Simulation summary

r²SCAN+rVV10 run on CsAlAsBr7 [P3m1] finished: volume = 34.4 Å³ per atom